{"compound": "tetragonal As₃BiGaIn₃", "space_group": "P4/mmm, No. 123", "method": "LDA", "heat of formation [eV per atom]": 0.04}
{"compound": "hexagonal CuLa₃S₇Si", "space_group": "P6₃, No. 173", "method": "PBEsol", "heat of formation [eV per atom]": -1.71}
{"compound": "monoclinic Li₂MgS₂Se₂Si", "space_group": "Pm, No. 6", "system": "Pm configuration, 50% heteroatomic pairs", "method": "PBEsol", "heat of formation [eV per atom]": -1.05}
{"compound": "tetragonal Fe₄Si₃Ti", "space_group": "P4/mmm, No. 123", "method": "MACE-MPA-0 (machine-learned potential)", "heat of formation [eV per atom]": -0.57}
{"compound": "InYS2", "space_group": "Cmme", "method": "SevenNet-0 (machine-learned potential)", "heat of formation [eV per atom]": -1.25}
{"compound": "Sn3SiC4", "space_group": "P-6m2", "method": "r2SCAN+rVV10", "heat of formation [eV per atom]": 1.12}
{"compound": "rhombohedral BeHg₃S₄", "space_group": "R3m, No. 160", "method": "r2SCAN", "heat of formation [eV per atom]": -0.34}
{"compound": "tetragonal CoCu₄Ti₃", "space_group": "P4mm, No. 99", "method": "HSE06", "remark": "doubtful: it includes the strain energy of another functional's geometry", "heat of formation [eV per atom]": 0.10}
{"compound": "monoclinic Fe₄Ge₄SrZr", "space_group": "C2/m, No. 12", "method": "MACE-MPA-0 (machine-learned potential)", "remark": "doubtful: it relaxed to a cell whose proportions differ from the given one's by over 8%", "heat of formation [eV per atom]": -0.28}
{"compound": "1T-NbSe₂", "method": "rev-vdW-DF2", "heat of formation [eV per atom]": -0.85}
{"compound": "CdMn2O4", "space_group": "Imma", "method": "r2SCAN", "heat of formation [eV per atom]": -1.73}
{"compound": "orthorhombic Al₂AsGa₂Sb₃", "space_group": "Fmm2, No. 42", "system": "Amm2 atomic arrangement", "method": "PBEsol", "heat of formation [eV per atom]": -0.16}